DFT results

crystal	space group	system	functional	remark	result
fluorinated anatase TiO2(001), with 4.7 terminal F per nm²	-	etch step HBr(g) → Br (on 1 Ti) + H (on 1 O), with the surface's Ti-F formed (HBr splitting its H-Br bond, starting over Ti and O), 1.28 nm² cell	r2SCAN+rVV10	the saddle covers only a later part of the step	bromine-hydrogen distance in the transition-state geometry, for the bond that breaks 1.50 Å; ν_imag of the transition state (lower bound) 276 cm⁻¹
substitutional Sn on the W site in amorphous W₃₉Si₂₃N₃₈	-	averaged over sites	RPBE on r2SCAN geometries	not checked against measurements; a learned potential made the glass; some hops end in hardly any well; only 1 site gave a value; sites were chosen for an easy hop of the host's atom	Ea(vacancy hop) − Ea(W self-hop), from barrier difference minus vacancy binding -0.08 eV
amorphous InGaZnO₄ cooled from the melt at 270 K/ps	-	O atom (neighbours Ga at 1.88 Å (which has 4 O), Ga at 1.92 Å (4 O), In at 2.23 Å (4 O); 2.97 Å from the defect) at an O vacancy holding one H (charge 0; as H on metal; the missing O was bonded to 1 In and 2 Ga; nearest metals Ga at 1.7 Å, Ga at 1.7 Å, Zn at 2.9 Å, In at 3.4 Å and Zn at 3.5 Å)	HSE06 on r2SCAN geometries	a learned potential made the glass; this form is never the stable one in HSE06	l = 0 component of the spin population in the atom's PAW augmentation sphere 0.007 electrons; p spin population ρp inside the atom's PAW sphere 0.053 electrons
hydroxylated monoclinic HfO2(-111), with 2.3 terminal OH and 2.3 bridging OH per nm²	-	band of the antisymmetric Mo-O stretch of O bonded to Hf and Mo (mixed with the bend of OH bonded to two Hf; the lower in wavenumber of 2 such; one mode per cell) at the reacting site after the step O-H* + O-MoO2Cl* → (O)2MoO2* + HCl (earlier: MoO2Cl2 binds at O-H and loses Cl as HCl), 1.3 nm² cell	r2SCAN+rVV10	not checked against measurements; other bonds also changed, which the equation doesn't show; the product may have lower forms	IR intensity per cell with the field normal to the surface 4.1 km/mol
lattice diffusion of Sn in Mo	-	-	DFT (r2SCAN)	this method missed its lab check	vacancy-mediated migration barrier of substitutional Sn on Mo sites, as an Sn–vacancy pair 1.75 eV
MgSe₈Zn₇	No. 216	F_Se defect, ordered alloy, 16e site, 3 Zn + 1 Mg neighbours at a mean 2.47 Å	DD-RSH-CAM	this method missed its lab check	highest thermodynamically stable charge state 1 e; lowest stable charge state -1 e
a Ge dangling bond (backed by three Ge) near the interface of GeO2 on Ge(001)	-	0.9 Å into the Ge from interface 1, total charge 0, reaction: Ge-Cl + H2O → Ge-OH + HCl	HISS	one path at one site in one model; not checked against measurements	E_rel of the initial state (ref. charge-neutral passivated site alone and free H₂O) 0.01 eV; transition state (TS) energy with the non-interacting neutral passivated defect and H₂O gas molecule as the reference 1.02 eV
Cu	No. 225	(100) cleavage through a layer of substitutional Se on Cu sites, 1 Se per 4 primitive in-plane unit cells (planar density 3.92 × 10¹⁴ cm⁻²), electrically neutral cell, fracture plane between layers initially 1.79 Å apart	DFT (r2SCAN)	-	decohesion stress at 0.25 Å opening without atomic relaxation 12.9 GPa; decohesion stress at 0.45 Å opening without atomic relaxation 16.1 GPa; decohesion stress at 0.55 Å opening without atomic relaxation 16.5 GPa; decohesion stress at 0.65 Å opening without atomic relaxation 16.2 GPa; decohesion stress at 0.9 Å opening without atomic relaxation 14.2 GPa; decohesion stress at 1.4 Å opening without atomic relaxation 9.02 GPa
diamond cubic Si	-	As_Si–Te_Si center, ground-state structure at each charge state q	hybrid DFT (HSE06)	the pair may not be bound; a charge isn't stable at this strain	strain-induced change in formation energy of the defect in charge state +2 with the Fermi level at the valence band maximum, most favourable orientation, (001) biaxial strain of -2% 438 meV; strain-induced change in formation energy of the defect in charge state +2 with the Fermi level at the valence band maximum, most favourable orientation, (001) biaxial strain of +2% 50 meV; strain-induced shift in formation energy for the lowest-energy defect orientation, uniaxial stress along [110], -1% strain, q = +2, EF = E_VBM 180 meV
the reaction TiCpCl3* → TiCl3* + (Cp)* on Si/Ti-terminated Ti5Si3(0001)	-	-	harmonic transition-state theory on RPBE//rev-vdW-DF2	the program warned about an electronic state; it probably has a faster way to split; the saddle is mainly another motion than the bond's breaking	log10(kf/s⁻¹) at 200 °C -1.7; log10(kf/s⁻¹) at 300 °C 1.0; log10(kf/s⁻¹) at 400 °C 2.9; 300 °C reverse rate constant per site at unit coverages, log10(k/s⁻¹) -11.2; log10 of the reactive sticking probability at 300 °C -8.9
diamond(111) with one C–H bond at each surface C atom	-	band of the skeletal bend at N bonded to two C and Hf (mixed with the skeletal bend at Hf bonded to C and three N; symmetric Hf-N stretch of N bonded to two C and Hf; one mode per cell) at the reacting site after the step C-H* + Hf(NMe2)4 → C-Hf(NMe2)3* + HNMe2, in-plane cell area of 0.9 nm²	rev-vdW-DF2	the product may have lower forms	band position (harmonic approximation) 315 cm⁻¹
amorphous In-Ga-Zn oxide (In:Ga:Zn = 2:1:3)	-	H atom (neighbours In at 1.82 Å (which has 4 O), Zn at 1.83 Å (4 O); nearest O at 2.49 and 2.54 Å; H at 2.17 Å) at an O vacancy holding two H (charge 0; as two H on metals; the missing O was bonded to 3 In and 1 Zn; nearest metals In at 2.0 Å, Zn at 2.3 Å, In at 2.5 Å, In at 2.5 Å and Zn at 2.6 Å)	DFT (r2SCAN)	such values missed their lab check, which had only other elements; a learned potential made the glass	electric quadrupole coupling constant C_Q of the ²H nucleus 0.042 MHz; η (EFG) 0.58
GaN(0001), with three F for every four top Ga atoms	-	ligand transfer F* + Hacac → acac* + HF, which hands acac to a top Ga atom (originally bonded to 3 N and 3 F), 1.40 nm² cell	r2SCAN+rVV10	other bonds change too; the polar slab has an unscreened field	ZPE correction to Ea (from the adsorbed state) -0.05 eV; change in zero-point energy from the separated reactants to the transition state -0.05 eV; ΔZPE of reaction (separated reactants → separated products) -0.11 eV
Hf₀.₅Zr₀.₅O₂ (polar orthorhombic, No. 29) doped with Ba and Ta on 3.12% and 6.25% of the cation sites respectively	-	zero stress, single Zr₁₅Hf₁₄Ta₂BaO₆₄ SQS, single domain, axis 1 ∥ long axis, axis 3 ∥ P (fluorite reference)	DFT (LDA)	not checked against measurements	elastic constant C44 87 GPa; elastic constant C55 93 GPa; elastic constant C66 128 GPa
monoclinic O₂Zr	No. 14	Oᵢ defect, total magnetization (μB): 1 for q = +1, 0 for q = 0	HISS	one charge is never the lowest (negative U); one vibration describes it poorly; the host also self-traps holes; such barriers missed their lab check, and real ones can be far lower	Eb,p (classical, CC diagram, q = 0 before capture) 0.02 eV; Marcus hole-capture barrier, q = 0 0.02 eV
amorphous In-Ga-Zn-O (In:Ga:Zn = 5:1:6)	-	O atom (bonded to 3 In and 1 Zn; 3.14 Å from the defect) at an O vacancy holding one H (charge +1; as H on metal; the missing O was bonded to 2 In and 2 Zn; nearest metals Zn at 2.0 Å, In at 2.1 Å, In at 2.1 Å, Ga at 3.7 Å and Ga at 3.7 Å)	DFT (r2SCAN)	such values missed their lab check; a learned potential made the glass; includes a lasting rearrangement of the glass	oxygen-17 quadrupolar coupling C_Q 1.57 MHz; η (EFG) 0.24